Computed values

Mg at the Σ5(001) twist GB in fcc Rh, 1.38 solute atoms per nm² by r2SCAN meta-GGA (remark: this method missed its lab check) -> minimum segregation energy over all sites, relative to the most stable bulk Rh site (negative if bound) -0.42 eV